Calculated properties

LAK on r²SCAN geometries gives P6_3mc InN with a substitutional Se_N concentration of 4.5×10²⁰ cm⁻³ (1.39% of N sites) (neutral dopants on a regular lattice, r2SCAN cell of the dopant-free crystal, SOC off) (remark: not checked against measurements) a Fermi energy above the conduction band edge for jellium doping of the pure host to the same electron density of 1.181 eV. r2SCAN meta-GGA gives B-site-doped BP (F-43m) with 6.7×10²⁰ Si atoms per cm³ (1.56% of that sublattice) (neutral dopants on a regular lattice, r2SCAN cell of the dopant-free crystal, SOC off) (remark: not checked against measurements) a Fermi energy above the conduction band edge for jellium doping of the pure host to the same electron density of 0.193 eV. HSE06 on r²SCAN geometries gives F-doped α-Ga2O3 (R-3c) with 2.08% of the O sites substituted (1.3×10²¹ cm⁻³) (neutral dopants on a regular lattice, r2SCAN cell of the dopant-free crystal, SOC off) (remark: not checked against measurements) a Fermi level relative to the conduction band minimum of 1.322 eV. HSE06 on r²SCAN geometries gives 3C-SiC (F-43m) with Se on 1.56% of the C sites (7.6×10²⁰ cm⁻³) (periodic array of neutral dopants, at the undoped r2SCAN lattice, no spin-orbit coupling) (remark: not checked against measurements) a Fermi energy above the conduction band edge for jellium doping of the pure host to the same electron density of 0.668 eV. r2SCAN meta-GGA predicts that P-site-doped GaP (F-43m) with 7.7×10²⁰ Se atoms per cm³ (3.12% of that sublattice) (neutral dopants on a regular lattice, r2SCAN cell of the dopant-free crystal, SOC off) (remark: not checked against measurements) has a Fermi level position above the conduction band edge of the undoped host in the rigid-band approximation (RBA) at the same electron count of 0.215 eV and a rigid-band DOS at EF of the host at the same n-type carrier concentration of 6.6e+21 per eV per cm³. r2SCAN meta-GGA predicts that BP (F-43m) with Te on 6.25% of the P sites (2.7×10²¹ cm⁻³) (periodic array of neutral dopants, at the undoped r2SCAN lattice, no spin-orbit coupling) (remark: not checked against measurements) has a Fermi level position above the conduction band edge of the undoped host in the rigid-band approximation (RBA) at the same electron count of 0.468 eV and a rigid-band DOS at EF of the host at the same n-type carrier concentration of 9.4e+21 per eV per cm³. r2SCAN meta-GGA gives fluorine-doped cubic SrTiO3 (space group Pm-3m), 1.23% O-site substitution, 6.2×10²⁰ cm⁻³ (neutral dopants on a regular lattice, r2SCAN cell of the dopant-free crystal, SOC off) (remark: not checked against measurements; forms that distort the whole host were lower) a Fermi level position above the conduction band edge of the undoped host in the rigid-band approximation (RBA) at the same electron count of 0.112 eV and a rigid-band DOS at EF of the host at the same n-type carrier concentration of 9.3e+21 per eV per cm³. HSE06 on r²SCAN geometries gives Si3Ge (P-4m2) with Bi on 1.04% of the Si sites (3.8×10²⁰ cm⁻³) (ordered alloy, periodic array of neutral dopants, site beside 2 Si and 2 Ge, at the undoped r2SCAN lattice, site symmetry mm2, no spin-orbit coupling) (remark: not checked against measurements; another form is close in energy, and other methods may prefer it; the sampled k-points may miss some valleys) a Fermi level relative to the conduction band minimum of 0.285 eV. TASK on r²SCAN geometries gives In-site-doped InSb (F-43m) with 9.0×10²⁰ Sn atoms per cm³ (6.25% of that sublattice) (ordered neutral dopants, r2SCAN+rVV10 lattice parameters of the pristine host, spin-orbit coupling neglected) (remark: not checked against measurements) a Fermi level position above the conduction band edge of the undoped host in the rigid-band approximation (RBA) at the same electron count of 1.122 eV and a rigid-band DOS at EF of the host at the same n-type carrier concentration of 4.5e+21 per eV per cm³. TASK on r²SCAN geometries predicts that heavily molybdenum-doped ZnO (P63mc, 6.25% of the zinc replaced, 2.6×10²¹ dopant atoms/cm³) (neutral dopant array, unrelaxed cell (undoped r2SCAN lattice), site symmetry m, SOC off) (remark: not checked against measurements; another form is close in energy, and other methods may prefer it; the band is ill-defined, so it's taken as rigid; the Fermi level is uncertain; dopant states pin the Fermi level, so the carrier count is an estimate) has a Fermi level relative to the conduction band minimum of 1.490 eV. LAK on r²SCAN geometries predicts that In-substituted Zn2SnO4 (P4122) (3.12% Zn-site substitution, [In] = 7.7×10²⁰ cm⁻³) (neutral impurity under periodic boundary conditions, site surrounded by 6 O, site-symmetry group 2, cell held at the undoped r2SCAN lattice, without spin-orbit coupling) (remark: not checked against measurements; another form is close in energy, and other methods may prefer it) has a Fermi energy above the conduction band edge for jellium doping of the pure host to the same electron density of 0.947 eV. TASK on r²SCAN geometries gives Ga_Mg-doped MgZnO2 (Pmc21) at 12.5% site fraction, 2.6×10²¹ Ga/cm³ (ordered alloy supercell, periodic charge-neutral doping, pristine r2SCAN lattice constants, SOC not included) (remark: not checked against measurements) a Fermi level relative to the conduction band minimum of 1.479 eV.